- wurtzite gallium(III) nitride (space group P63mc), complex of Sn at the Ga position and Ca at the Ga position, charge state 0: r2SCAN (remark: such values missed their lab check, which had only other elements) initial-state ΔBE(Ga 2p) vs. defect-free crystal (single atom at r = 4.0 Å from defect center) -0.12 eV, initial-state ΔBE(Ga 2p) vs. defect-free crystal (single atom at r = 4.1 Å from defect center) 0.15 eV, initial-state Ga 2p BE shift vs. the perfect crystal (avg. of 2 atoms, 4.2 Å from defect center) -0.21 eV, initial-state Ga 2p BE shift vs. the perfect crystal (avg. of 2 atoms, 4.6 Å from defect center) -0.21 eV